Simulation summary

MACE-MPA-0+D3(BJ) (machine-learned potential) run on Al8Te2Se3S3 [No. 156] finished: E_f = -0.62 eV atom⁻¹
RPBE run on Cs4AgInH8 [No. 65] (remark: doubtful: it includes the strain energy of another functional's geometry) finished: E_f = 0.10 eV atom⁻¹
PBE run on Ag3NbO4 [No. 15] finished: E_f = -1.21 eV atom⁻¹
PBE run on InBPSb [R3m] finished: E_f = 0.11 eV atom⁻¹